First-principles data

[r2SCAN+SOC] PdPS in Pbcn, #60 (remark: The undoped crystal's own electrons and holes change the coefficient by 10 μV/K or more up to 10¹⁹ per cm³ at 900 K, and the second set's often at heavier doping and lower temperature too. Those values, of which some even have their sign reversed, hang on the gap, and on giving electrons and holes the same relaxation time. r2SCAN usually makes a gap too narrow. HSE06 gives these bands a gap of 1.80 eV): intrinsic electron or hole concentration at 600 K = 2.4e+16 cm^-3, intrinsic electron or hole concentration at 900 K = 1.2e+18 cm^-3
[r2SCAN+SOC] AgGeSiP3 in Cm, #8 (remark: The undoped crystal's own electrons and holes change the coefficient by 10 μV/K or more up to 10²⁰ per cm³ at 300 K, up to 10²⁰ at 600 K and up to 10²⁰ at 900 K, and the second set's often at heavier doping and lower temperature too. Those values, of which some even have their sign reversed, hang on the overlap, and on giving electrons and holes the same relaxation time. r2SCAN can close a real gap. HSE06 gives these bands a gap of 0.31 eV): intrinsic electron or hole concentration at 300 K = 3.4e+19 cm^-3, intrinsic electron or hole concentration at 600 K = 7.2e+19 cm^-3, intrinsic electron or hole concentration at 900 K = 1.3e+20 cm^-3
[HSE06+SOC] Tl2HgSnSe4 in I-42m: intrinsic electron or hole concentration at 600 K = 4.5e+15 cm^-3, intrinsic electron or hole concentration at 900 K = 1.7e+17 cm^-3
[HSE06+SOC] AgCuIn2Se4 in I-42m, #121: intrinsic electron or hole concentration at 600 K = 3.9e+16 cm^-3, intrinsic electron or hole concentration at 900 K = 5.5e+17 cm^-3
[r2SCAN+SOC] α-SnO in P4/nmm (remark: The undoped crystal's own electrons and holes change the coefficient by 10 μV/K or more up to 10²⁰ per cm³ at 300 K, up to 10²⁰ at 600 K and up to 10²⁰ at 900 K, and the second set's often at heavier doping and lower temperature too. Those values, of which some even have their sign reversed, hang on the gap, and on giving electrons and holes the same relaxation time. r2SCAN usually makes a gap too narrow. HSE06 gives these bands a gap of 0.27 eV): intrinsic electron or hole concentration at 300 K = 9.3e+18 cm^-3, intrinsic electron or hole concentration at 600 K = 3.3e+19 cm^-3, intrinsic electron or hole concentration at 900 K = 6.3e+19 cm^-3
[r2SCAN+SOC] parkerite-type Rh3Bi2S2 (remark: The undoped crystal's own electrons and holes change the coefficient by 10 μV/K or more up to 10²¹ per cm³ at 300 K, up to 10²¹ at 600 K and up to 10²¹ at 900 K, and the second set's often at heavier doping and lower temperature too. Those values, of which some even have their sign reversed, hang on the overlap, and on giving electrons and holes the same relaxation time. r2SCAN can close a real gap): intrinsic electron or hole concentration at 300 K = 1.3e+21 cm^-3, intrinsic electron or hole concentration at 600 K = 1.4e+21 cm^-3, intrinsic electron or hole concentration at 900 K = 1.5e+21 cm^-3
[HSE06+SOC] Cu2CrS4 in I-42m, #121: intrinsic electron or hole concentration at 600 K = 4.2e+15 cm^-3, intrinsic electron or hole concentration at 900 K = 3.7e+17 cm^-3
[HSE06+SOC] SrSi2 in P4332, #212: intrinsic electron or hole concentration at 300 K = 1.2e+19 cm^-3, intrinsic electron or hole concentration at 600 K = 5.7e+19 cm^-3, intrinsic electron or hole concentration at 900 K = 1.3e+20 cm^-3
[r2SCAN+SOC] ZrS3 in Cmcm (remark: The undoped crystal's own electrons and holes change the coefficient by 10 μV/K or more up to 10¹⁸ per cm³ at 900 K, and the second set's often at heavier doping and lower temperature too. Those values hang on the gap, and on giving electrons and holes the same relaxation time. r2SCAN usually makes a gap too narrow. HSE06 gives these bands a gap of 1.82 eV): intrinsic electron or hole concentration at 900 K = 8.6e+16 cm^-3
[HSE06+SOC] chalcopyrite AgGaSe2 in I-42d: intrinsic electron or hole concentration at 900 K = 4.5e+15 cm^-3
[r2SCAN+SOC] Zn2SnSiN4 in Pmn21, #31: intrinsic electron or hole concentration at 900 K = 3.1e+15 cm^-3
[r2SCAN+SOC] tetragonal BaCu2S2 (remark: The undoped crystal's own electrons and holes change the coefficient by 10 μV/K or more up to 10¹⁸ per cm³ at 600 K and up to 10¹⁹ at 900 K, and the second set's often at heavier doping and lower temperature too. Those values, of which some even have their sign reversed, hang on the gap, and on giving electrons and holes the same relaxation time. r2SCAN usually makes a gap too narrow. HSE06 gives these bands a gap of 1.45 eV): intrinsic electron or hole concentration at 600 K = 1.2e+17 cm^-3, intrinsic electron or hole concentration at 900 K = 2.5e+18 cm^-3
[HSE06+SOC] SrGaSbO in P63mc, #186: intrinsic electron or hole concentration at 900 K = 6.8e+15 cm^-3
[HSE06+SOC] BaCaMgAsP in Cmc21, #36: intrinsic electron or hole concentration at 600 K = 1.2e+14 cm^-3, intrinsic electron or hole concentration at 900 K = 1.6e+16 cm^-3
[r2SCAN+SOC] PbS2 in Pa-3, #205 (remark: The undoped crystal's own electrons and holes change the coefficient by 10 μV/K or more up to 10¹⁹ per cm³ at 900 K, and the second set's often at heavier doping and lower temperature too. Those values hang on the gap, and on giving electrons and holes the same relaxation time. r2SCAN usually makes a gap too narrow. HSE06 gives these bands a gap of 1.00 eV): intrinsic electron or hole concentration at 600 K = 1e+17 cm^-3, intrinsic electron or hole concentration at 900 K = 2.3e+18 cm^-3
[r2SCAN+SOC] BaCuScSe3 in Cmcm (remark: The undoped crystal's own electrons and holes change the coefficient by 10 μV/K or more up to 10¹⁸ per cm³ at 900 K, and the second set's often at heavier doping and lower temperature too. Those values hang on the gap, and on giving electrons and holes the same relaxation time. r2SCAN usually makes a gap too narrow. HSE06 gives these bands a gap of 1.37 eV): intrinsic electron or hole concentration at 600 K = 1.8e+16 cm^-3, intrinsic electron or hole concentration at 900 K = 5.4e+17 cm^-3